{"compound": "half-Heusler SnNiHf", "method": "DFT (r2SCAN)", "magnetic moment [μ_B/atom]": 0.00}
{"compound": "CsAlF3", "space_group": "Fm-3m", "method": "DFT (r2SCAN)", "mean atomic volume [Å3/atom]": 17.6}